- monoclinic InAuSb2 (P2/m): r2SCAN+rVV10 formation energy per atom -0.05 eV/atom
- Sc3MnAl3Ge2 (P-62m): r²SCAN formation energy per atom -0.67 eV/atom